Computed values

Calculations on the band of the wag of OH2 bonded to Mg (mixed with the rock of OH2 bonded to Mg; skeletal bend at Si bonded to four O; one mode per cell) at the reacting site before the step Mg-O-H* + HfCl4 → Mg-O-HfCl3* + HCl (earlier: MgCp2 binds at O-H and loses Cp as CpH, then H2O replaces the grafted group's Cp with OH, releasing CpH) on α-cristobalite SiO<sub>2</sub>(101) with a single-silanol density of 4.9 nm⁻² (1.6 nm² per periodic cell) with GGA-PBEsol (remark: not checked against measurements; other bonds also changed, which the equation doesn't show; rough, from few k-points) yield an IR intensity per cell summed over both in-plane directions of 2.4 km/mol.